Calculated properties

Q: What does PET-OMAD-S (machine-learned potential) give for Si8C2Sn5Ge (Amm2)?
A: The atomic volume is 21 Å3/atom.

Q: What does WC give for SnPtS2Te2 (Imm2)?
A: The electronic DOS in a window of about ±0.4 eV centered on the Fermi energy is 0.249 states/eV per atom.

Task: estimate the DFT (r2SCAN) result for P replacing O (P_O) (3-fold site) in Mg2BiAsO6 (Cmcm, #63) (4.17% P).
Answer: mean nearest-neighbor distance d_NN of the dopant site 2.189 Å and change in average atomic volume 3.157 %

Task: estimate the N12 result for La3NOS2 (C2/m, #12).
Answer: conduction-band effective mass 1.24 m₀

Q: What does AM05 give for Hf4ZrBN4 (I4/m, #87) (remark: doubtful: it includes the strain energy of another functional's geometry)?
A: The mixing energy relative to Hf5BN4 and Zr5BN4 in the I4/m structure is 1.587 meV/atom.

Task: estimate the DFT (r2SCAN) result for a (100) slab of Ti3AuAl2 intermetallic (Cmmm, #65) (7.8 Å film).
Answer: vacuum work function 4.1 eV

Task: estimate the PET-OMAD-S (machine-learned potential) result for Ti2GaC (titanium gallium carbide) (R3m, #160).
Answer: atomic volume 13 Å3/atom

Q: What does hybrid DFT (HSE06) give for NbRuAu intermetallic (Cmcm, #63)?
A: The electronic DOS in a window of about ±0.2 eV centered on the Fermi energy is 0.332 states/eV per atom.

Task: estimate the DFT (r2SCAN) result for a (10-10) slab of La3Rh2NiSn3 intermetallic (P-62m, #189) (12.9 Å film).
Answer: vacuum work function 2.5 eV

Task: estimate the BLYP result for a (11-20) slab of SrPdP (strontium palladium phosphide) (P-6m2, #187) (8.2 Å film).
Answer: electronic DOS in a window of about ±0.2 eV centered on the Fermi energy 0.671 states/eV per atom

Task: estimate the hybrid DFT (HSE06) result for Ga replacing Pt (Ga_Pt) in Pt2Ni3 intermetallic (I4/mmm, #139) (1 in 10) (remark: doubtful: the cells may be in different spin or electronic states, so their differences needn't come from the stated change).
Answer: electronic DOS in a window of about ±0.4 eV centered on the Fermi energy 0.331 states/eV per atom, degree of spin polarisation around E_F -19.14 %, total magnetic moment per cell 16.66 μ_B and maximum spin magnetic moment on a single atom 1.210 μ_B

Task: estimate the DFT (r2SCAN) result for the (010) surface of ZnInGeAs3 (Cm) (4.1 Å film).
Answer: E_vac − E_CBM 3.9 eV